Computed values

1. initially bare AlN(10-10), after adsorbing 19.4 H per nm², 0.93 nm² cell: r2SCAN+rVV10 (remark: a rebuilt layer, which a real surface needn't reach; from a provisional projection) mean ICOHP of the intact Al–N back bonds before modification, for surface Al bonded to 1 H of the added atoms -6.41 eV, mean ICOHP per intact Al–N back bond in the modified surface, surface Al carrying 1 added H -5.21 eV